Computed values

crystal  system  method  remark  result
a 5-atom Rh cluster on TiN(111), with a full layer of O in the places of the next N, and H on one O in three  lowest form found, unreacted with the surface  r2SCAN+rVV10  this method missed its lab check; a larger cell may hold a lower, longer shape; rests on an intact structure that is metastable against reacting with the surface; an idealized termination  energy gain per atom on clustering of isolated adatoms (positive if clustering is favorable) 1.41 eV; energy required to detach a single atom from the cluster onto the bare surface as an isolated adatom 2.07 eV; energy per atom relative to the bulk metal 2.62 eV; average binding energy per atom of the supported cluster, free-atom reference (positive = bound) 3.17 eV; fragmentation energy into adsorbed clusters of 3 and 2 atoms 3.47 eV
a 6-atom Ag cluster on bare InP(110)  lowest form found, unreacted with the surface  HSE06+D3(BJ)//r2SCAN+rVV10  the same calculation in r2SCAN+rVV10 missed its lab check; a larger cell may hold a lower, longer shape  energy gain per atom on clustering of isolated adatoms (positive if clustering is favorable) 0.53 eV; average binding energy per atom of the supported cluster, free-atom reference (positive = bound) 2.31 eV; fragmentation energy into adsorbed clusters of 4 and 2 atoms -0.33 eV
a 5-atom Fe cluster on graphene  lowest form found, unreacted with the surface  DFT-PBEsol  the same calculation in r2SCAN+rVV10 missed its lab check  energy gain per atom on clustering of isolated adatoms (positive if clustering is favorable) 1.67 eV; energy required to detach a single atom from the cluster onto the bare surface as an isolated adatom 2.06 eV; energy per atom relative to the bulk metal 2.54 eV; average binding energy per atom of the supported cluster, free-atom reference (positive = bound) 3.12 eV; fragmentation energy into adsorbed clusters of 3 and 2 atoms 3.41 eV
Ta3 cluster on Ir(111)  lowest form found, unreacted with the surface  DFT-PBEsol  the same calculation in r2SCAN+rVV10 missed its lab check  energy gain per atom on clustering of isolated adatoms (positive if clustering is favorable) -0.35 eV; energy required to detach a single atom from the cluster onto the bare surface as an isolated adatom -0.53 eV; energy per atom relative to the bulk metal 0.48 eV; average binding energy per atom of the supported cluster, free-atom reference (positive = bound) 8.45 eV